First-principles data

At the PBEsol on HSE06 geometries level, the N_O–Y_Zr pair in ordered Hf₀.₅Zr₀.₅O₂ (Pc) (polar orthorhombic phase, Hf and Zr in alternate (001) planes, charge +1, spin 1/2, on the O site with 2 Hf and 1 Zr at a mean 2.11 Å, about C1 symmetry, nucleus: Zr with 7 O at 1.99 to 2.26 Å, 2.99 Å from the atom with the most spin) shows a quadrupole coupling eQVzz/h of ⁹¹Zr of -34.6 MHz and a net spin on the atom (in its Voronoi cell) of 0.004 electrons.

According to DFT-HSE06, the Y_Zr–Hᵢ pair in monoclinic zirconium dioxide (charge -1, spin 1/2, about C1 symmetry, nucleus: Zr with 7 O at 2.03 to 2.29 Å, 3.32 Å from the atom with the most spin) (remark: not checked against measurements; this charge is never the stable one) has a quadrupole coupling eQVzz/h of ⁹¹Zr of -22.1 MHz and a field-gradient asymmetry η of 0.56.